DFT results

At the r2SCAN level, Na hopping between interstitial positions in tetragonal hafnium(IV) silicate (HfSiO4) [I4_1/amd, tetragonal] (zircon-type, singly positive) shows a migration barrier Em in the [0 0 1] direction of 0.17 eV and an upper-bound estimate of the three-dimensional migration energy barrier of 2.04 eV.
According to r2SCAN+rVV10 with HSE06 band edges, H in an interstitial position in orthorhombic K2LiInAs2 [Cmce, orthorhombic] has a (-/+) level relative to the valence band maximum of 1.05 eV and a (-/+) level's depth below the conduction band minimum of 0.36 eV.
At the DD-RSH-CAM level, V on Ca's site in CaF2 [Fm-3m] shows a no-phonon line energy for hole trapping by the defect in charge state 0 of 7.90 eV, a relaxation energy for hole capture in charge state 0 of 2.37 eV, a mean phonon energy Eph for capture of a hole by the 0 charge state of 47 meV, a HR factor S, lower limit (h⁺ capture, charge state 0) of 50.8, a classical NMP hole-capture barrier (initial charge state 0) of 3.23 eV and a photoluminescence peak energy for radiative recombination of a valence-band hole with the defect in charge state 0 of 5.54 eV.
According to r2SCAN, a trigonal BiHfSbO6(10-12) slab [P-31c, trigonal] (top layer 2 O, then O) has a mean in-plane tensile surface stress of 0.2 N/m.